Calculated properties

[DFT (PBEsol)] Sc4Pt2AuAg in R-3m, (11-20) surface, 4.7 Å film: surface energy per unit area = 1.23 J/m2
[r2SCAN meta-GGA] Au3Ag in P63/mmc, (0001) surface, 9.6 Å film: surface energy per unit area = 0.86 J/m2
[r2SCAN+rVV10] Mg₂CuNiGe₂ in Ibam, (010)-oriented surface, film thickness 12.3 Å: surface energy per unit area = 1.06 J/m2
[r2SCAN+rVV10] BiInO₃ in Pnma, (001)-oriented surface, film thickness 8.4 Å: surface energy per unit area = 1.09 J/m2
[r2SCAN+SOC] Rh₄Cu in I4/m, (110)-oriented surface, film thickness 8.4 Å: surface energy per unit area = 2.69 J/m2
[TM] B4NP2As in Cm, (010) surface, 7.6 Å film (remark: doubtful: it includes the strain energy of another functional's geometry): surface energy per unit area = 0.43 J/m2
[SCAN+rVV10] CoAsTe in P2₁3, (001)-oriented surface, film thickness 5.9 Å (remark: doubtful: it includes the strain energy of another functional's geometry): surface energy per unit area = 1.01 J/m2
[SevenNet-0 (machine-learned potential)] KTlS in P2₁/m, (100)-oriented surface, film thickness 22.2 Å: surface energy per unit area = 0.09 J/m2
[PET-OMat-S (machine-learned potential)] CaNi₄Si₂ in I4/mcm, (101)-oriented surface, film thickness 10.1 Å (remark: doubtful: the cells may differ in a second way, such as a distortion that only some of them made, so their differences needn't come from the stated change): surface energy per unit area = 1.52 J/m2
[EAM (force field)] AuAg in Pmma, (001)-oriented surface, film thickness 10.0 Å: surface energy per unit area = 1.19 J/m2
[PET-OMat-S (machine-learned potential)] ζ-V₄C₃, (10-11)-oriented surface, film thickness 12.5 Å: surface energy per unit area = 3.27 J/m2
[r2SCAN meta-GGA] WMoC in Pca21, (100) surface, 9.0 Å film: surface energy per unit area = 3.13 J/m2
[PBEsol+SOC] CeRuAsO in P4/nmm, (101)-oriented surface, film thickness 3.6 Å: surface energy per unit area = 1.39 J/m2
[rigid-ion Morse (force field)] SrZnO2 in Pnma, (100) surface, 5.8 Å film (remark: doubtful: the cells may differ in a second way, such as a distortion that only some of them made, so their differences needn't come from the stated change): surface energy per unit area = 1.28 J/m2
[MS-B86bl] Na₂LiRhH₆ in Fm-3m, (110)-oriented surface, film thickness 5.1 Å (remark: doubtful: it includes the strain energy of another functional's geometry): surface energy per unit area = 0.46 J/m2
[EAM (force field)] ZrW₄Mo₅ in P4/mmm, (101)-oriented surface, film thickness 12.4 Å: surface energy per unit area = 2.68 J/m2